DFT results

When Mo((CH3)3CN)2Cl2 adsorbed on Mo(110) precovered with 11.4 H per nm² (surface cell area 1.75 nm²) is calculated with rev-vdW-DF2, the shortest bond between an Mo atom of the adsorbate and an Mo atom of the surface is 2.61 Å, the smallest bond length between N of the adsorbate and Mo of the surface is 2.01 Å, the smallest bond length between Cl of the adsorbate and Mo of the surface is 2.58 Å, the r_max(C–C), adsorbate-internal bonds is 1.54 Å, the adsorbate Mo–N bond length is 1.93 Å and the adsorbate C–N bond length is 1.48 Å.
When atomic Mo adsorbed on Si-terminated Mo3Si(110) precovered with 5.9 F per nm² (1.35 nm² cell) is calculated with rev-vdW-DF2, the shortest bond between an Mo atom of the adsorbate and an Mo atom of the surface is 2.25 Å and the smallest bond length between Mo of the adsorbate and Si of the surface is 2.80 Å.